DFT results

Compound	Space group	Case	Functional	Surface energy [J/m2]
trigonal Ca₂Pt₁₂Si₇(022̄1)	P3̄	-	r2SCAN	1.27
Fe3Cu	Pm-3m	(100) surface	r2SCAN	2.21
beta-Ti3Au	Pm-3n	(321) surface	PBEsol	2.39
cubic PbTiO₃(2 1 1)	-	-	r2SCAN	0.85